Computed values

Nd2AlGe6 (C2/m) by r²SCAN => C11 126 GPa, C12 72.6 GPa, C13 42.6 GPa, C22 124 GPa, C23 38.6 GPa, C33 156 GPa
La6Pd13Cd4 (Im-3m) by r²SCAN => C11 129 GPa, C12 82.3 GPa, C44 45.2 GPa
zirconium indium silicide Zr4InSi (No. 124) by r²SCAN => C11 170 GPa, C12 80.7 GPa, C13 77.3 GPa, C33 209 GPa, C44 87.8 GPa, C66 67.3 GPa
intermetallic Ti3Mo2Ga (No. 123) by r²SCAN => C11 236 GPa, C12 128 GPa, C13 111 GPa, C33 238 GPa, C44 19.8 GPa, C66 56.7 GPa
intermetallic BaIn3Ga (No. 63) by r²SCAN => C11 76.0 GPa, C12 28.0 GPa, C13 22.4 GPa, C22 81.5 GPa, C23 28.0 GPa, C33 75.3 GPa
lanthanum cobalt titanium oxide La2CoTi3O10 (No. 119) by r²SCAN+U => C11 335 GPa, C12 89.7 GPa, C13 112 GPa, C33 160 GPa, C44 64.3 GPa, C66 99.0 GPa
intermetallic SrPt3Al9 (No. 155) by r²SCAN => C11 213 GPa, C12 79.6 GPa, C13 49.1 GPa, C33 235 GPa, C44 65.4 GPa, C14 0.0 GPa
strontium silver arsenide SrAg2As2 (No. 139) by r²SCAN => C11 109 GPa, C12 28.0 GPa, C13 57.6 GPa, C33 99.2 GPa, C44 8.0 GPa, C66 17.7 GPa
Ba2MnP2 (Ibam) by r²SCAN+rVV10 => C11 72.6 GPa, C12 34.3 GPa, C13 28.5 GPa, C22 84.0 GPa, C23 18.9 GPa, C33 88.5 GPa
PdInTe4 (C2/m) by r²SCAN+rVV10 => C44 30.3 GPa, C55 24.5 GPa, C66 15.0 GPa, C15 -16.7 GPa, C25 3.6 GPa, C35 -13.2 GPa
Hf6ON (No. 148) by r²SCAN => C15 -0.2 GPa
titanium niobium boride Ti3NbB4 (No. 6) by r²SCAN => C44 240 GPa, C55 190 GPa, C66 211 GPa, C15 1.1 GPa, C25 -4.6 GPa, C35 -6.5 GPa
Bi2ScCrO6 (P21/c) by r²SCAN+U => C44 91.6 GPa, C55 81.7 GPa, C66 84.0 GPa, C15 2.5 GPa, C25 -0.6 GPa, C35 -2.0 GPa
intermetallic La7NiPt4 (No. 8) by r²SCAN => C44 5.4 GPa, C55 13.2 GPa, C66 22.5 GPa, C15 -1.8 GPa, C25 2.9 GPa, C35 3.2 GPa
C2H9BKN (No. 14) by r²SCAN+rVV10 => C44 4.9 GPa, C55 6.7 GPa, C66 5.7 GPa, C15 2.7 GPa, C25 0.2 GPa, C35 -0.2 GPa
scandium telluride ScTe (No. 129) by r²SCAN+rVV10 => C11 118 GPa, C12 48.4 GPa, C13 42.9 GPa, C33 62.7 GPa, C44 30.4 GPa, C66 76.3 GPa